First-principles data

Q: What does r2SCAN+rVV10 give for wurtzite GaN with Zn on 25% of the cation sites and W on 8.33% of the cation sites (stress-free, one quasi-random Ga32Zn12W4N48 cell, uniform polarization reversal through the layered hexagonal structure) (remark: not checked against measurements; an electronic state is unsure; a structure has almost no gap, so the k-mesh may be too coarse)?
A: The transition-state energy for polarization switching, relative to the initial polar state is 339.4 meV per formula unit and the reaction energy of polarization switching, E_final − E_initial, without dopant rearrangement is 15.0 meV per formula unit.

Task: estimate the r2SCAN+rVV10 result for Zn-Si co-doped wurtzite GaN with 8.33% Zn and 8.33% Si on the cation sites ((0001) thin film, in-plane biaxial strain 0%, one Ga₄₀Zn₄Si₄N₄₈ quasirandom supercell, homogeneous ferroelectric switching along the path through the planar h-BN-like configuration) (remark: not checked against measurements).
Answer: transition-state energy for polarization switching, relative to the initial polar state 553.8 meV per formula unit, reaction energy of polarization switching, E_final − E_initial, without dopant rearrangement 0.7 meV per formula unit and Psp (half the switching charge along c) 135.7 μC/cm2

Task: estimate the HSE06 on r2SCAN+rVV10 geometries result for wurtzite-type AlN with iron substituted on 16.7% of the cation sites (cell relaxed to zero stress, single Al₄₀Fe₈N₄₈ SQS, all units switched together via the layered hexagonal phase) (remark: not checked against measurements; an electronic state is unsure; a structure wasn't relaxed in its final electronic state).
Answer: transition-state energy for polarization switching, relative to the initial polar state 209.0 meV per formula unit

Task: estimate the r²SCAN result for Zn-doped polar orthorhombic Hf₀.₅Zr₀.₅O₂ (Pca2₁) with Zn on 3.12% of cation sites and charge-compensating vacancies on 1.56% of O sites ((001)-oriented film at 0% epitaxial strain, biaxial, one Zr₁₆Hf₁₅ZnO₆₃ special quasirandom structure, uniform switching through the Pbcm phase, oxygen ions passing through the cation planes) (remark: not checked against measurements).
Answer: transition-state energy for polarization switching, relative to the initial polar state 155.4 meV per formula unit, reaction energy of polarization switching, E_final − E_initial, without dopant rearrangement 0.8 meV per formula unit and Psp (half the switching charge along c) 67.8 μC/cm2